{"compound": "ZrGeO3", "space_group": "R-3", "method": "DFT-r2SCAN", "net magnetic moment μ [μB per atom]": 0.00}
{"compound": "SrC2", "space_group": "P42/mmc", "method": "DFT-r2SCAN", "net magnetic moment μ [μB per atom]": 0.00}
{"compound": "BaBi4NiO36PbSi12Ti", "space_group": "P3", "method": "DFT-r2SCAN", "net magnetic moment μ [μB per atom]": 0.00}
{"compound": "barium hafnium tungsten oxide BaHfW2O6", "space_group": "Amm2", "method": "DFT-r2SCAN", "net magnetic moment μ [μB per atom]": 0.00}